## TaSnSe<sub>4</sub> (space group P-3m1), Sb substitutional on Ta (Sb<sub>Ta</sub>), 1 in 4
DFT (LDA) results
remark: doubtful: it includes the strain energy of another functional's geometry
ΔE<sub>sub</sub>: 1.50 eV

## GaAlInB<sub>5</sub>N<sub>8</sub> (space group Pm)
DFT-PBE results
remark: doubtful: it includes the strain energy of another functional's geometry
alloy formation enthalpy from the Pm parent compounds GaAl<sub>2</sub>B<sub>5</sub>N<sub>8</sub> and GaIn<sub>2</sub>B<sub>5</sub>N<sub>8</sub>: 100.0 meV per atom

## Sb<sub>2</sub>Te<sub>3</sub> (space group Pnma), two-dimensional structure, 1 layer
HSE06@PBE results
calculated lowest direct band-gap energy E<sub>dir</sub>: 1.209 eV

## zinc-blende BAs, (110) facet, 15.2 Å film
r2SCAN+D3(BJ) results
remark: doubtful: it includes the strain energy of another functional's geometry
surface energy σ: 1.85 J/m2